Computed values

Calculations on CaMg4Zr [P-6m2] with PBE yield an atomic volume of 25.0 Å³/atom.
Calculations on Y2O2Se [I4/mmm] with PBEsol yield a Voigt–Reuss–Hill shear modulus of 31.50 GPa, an aggregate Young's modulus Y (VRH) of 84.67 GPa, a C11 of 205.7 GPa, a C12 of 47.93 GPa and a C13 of 39.90 GPa.
With PBEsol, we obtain for Cd2Zn2S3Se [R3m] (uniaxial [0001] strain of -1.5%) a hole effective mass mh* harmonically averaged over directions of 0.321 m₀, a total energy per atom referenced to zero strain of 1.582 meV atom⁻¹ and a uniaxial stress (tension positive) of -1.381 GPa.
Calculations on FeCoNi [P3m1] (+1.5% (0001) biaxial strain) with PBEsol yield a computed band-gap energy of 0.00 eV.
Calculations on TiO2 [Fd-3m] (+1.2% (001) biaxial strain) with PBE yield an average electron effective mass of 0.94 m₀. In the lab, unstrained TiO2 (anatase, I41/amd) shows an electron mass of 1 m_e (smallest effective mass, slightly oxygen-deficient).
With PBE, we obtain for Sc3InN4 [C2/m] an atomic volume of 11.9 Å³/atom.
With GFN1-xTB (tight binding), we obtain for TiPt2Se6 [P-3m1] a near-Fermi-level density of states (DOS, window half-width ≈ 0.2 eV) of 0.793 states/eV per atom.
With PBE, we obtain for Cd2SSe [P-4m2] (-2% uniaxial strain along [100]) a total energy per atom referenced to zero strain of 1.809 meV atom⁻¹ and a uniaxial stress (tension positive) of -0.941 GPa.
With HSE06@PBE, we obtain for LaBiAl2O6 [P42/mcm] a computed band-gap energy of 4.23 eV.
Calculations on Zr3TiO6Se2 [Pm] (at p = 6 GPa) with MACE-MPA-0+D3(BJ) (machine-learned potential) yield an atomic volume of 14.2 Å³/atom.
With PET-MAD-S 1.6 (machine-learned potential), we obtain for W3Nb3PtAg [Pmmm] an atomic volume of 16.7 Å³/atom.
Calculations on Fe2BSb [P21] (+2.25% (001) biaxial strain, out-of-plane dimension fixed) with r2SCAN yield a computed band-gap energy of 0.00 eV.